Computed values

Within HSE, K3AgMnCl6 in R-3c is found to have a calculated band gap of 4.9 eV.
SrGaTeO5 in C2/c was studied in r²SCAN, where its calculated band gap equals 0.0 eV.
Within r²SCAN, W2Cr3Mn in R-3m is found to have a calculated band gap of 0.0 eV.
Within HSE, Sr5B4TeO14 in P4/mnc is found to have a calculated band gap of 4.7 eV.
La4PtTe2Se in P2/m was studied in HSE, where its calculated band gap equals 0.0 eV.
Within HSE, Ba2Co4O7Cl in P-1 is found to have a calculated band gap of 0.0 eV.
Within r²SCAN, Pd2PtPb in P4/mmm is found to have a calculated band gap of 0.0 eV.
LiHg2Cl5 in P1 was studied in HSE, where its calculated band gap equals 3.7 eV.
Within HSE, MgCo2(PO4)2 in P21/c is found to have a calculated band gap of 4.9 eV.
Li3Mg2RhO6 in C2/m was studied in HSE, where its calculated band gap equals 1.4 eV.
Within HSE, half-Heusler HfIrAs is found to have a calculated band gap of 0.1 eV.
Within HSE, C8H6F8N4O8 in P21/c is found to have a calculated band gap of 5.7 eV.
Within HSE, Ba3OS2 in C2/c is found to have a calculated band gap of 3.9 eV.
Within HSE, Ga2GeSb in I-42d is found to have a calculated band gap of 0.0 eV.
Sr3HfTi2O9 in P-3m1 was studied in GW (G0W0@r2SCAN), where its calculated band gap equals 4.2 eV.
Within r2SCAN+U+rVV10, Na6VBr8 in Fm-3m is found to have a calculated band gap of 3.2 eV.
RbPuF5 in C2/c was studied in HSE, where its calculated band gap equals 3.8 eV.
Cs2NaMnF6 in I4/mmm was studied in HSE, where its calculated band gap equals 3.6 eV.
V2W2Mo5 in P-1 was studied in r²SCAN, where its calculated band gap equals 0.0 eV.
TiV2Cr in P4/mmm was studied in r²SCAN, where its calculated band gap equals 0.0 eV.
RbPb2Nb3O10 in P4/mmm was studied in r²SCAN, where its calculated band gap equals 1.8 eV. In experiments on RbPb2Nb3O10 (P4/mmm), the band gap is 2.6 eV.
Within HSE, Y2CrN4 in P21/m is found to have a calculated band gap of 2.2 eV.
Within HSE, ThNpS3 in Pnma is found to have a calculated band gap of 0.2 eV.
Within r²SCAN, Sr2In5Al3 in P-4m2 is found to have a calculated band gap of 0.0 eV.
Within r²SCAN, Sc2Ni2Au in P4/mbm is found to have a calculated band gap of 0.0 eV.
Within HSE, TiSnTe4 in P2/m is found to have a calculated band gap of 0.0 eV.
Within HSE, C16H13BF2O3 in P-1 is found to have a calculated band gap of 2.5 eV.
Within HSE, Ba2AlSnS5 in Cmc21 is found to have a calculated band gap of 0.3 eV.
Within r2SCAN+rVV10, Sn6TeSe5 in C2/m is found to have a calculated band gap of 0.0 eV.
Within r²SCAN, Ti20Al3Si9 in Pm is found to have a calculated band gap of 0.0 eV.
strontium tetrafluoroborate (Sr(BF4)2) in C2/m was studied in HSE, where its calculated band gap equals 10.7 eV.
PbYSbI2 in P3m1 was studied in r2SCAN+rVV10, where its calculated band gap equals 1.3 eV.